Calculated properties

When Bi2Cl2SbTa (P-6m2) is calculated with DFT-r2SCAN, the density of states N(E) averaged over approximately E_F ± 0.2 eV is 0.422 states/eV per atom.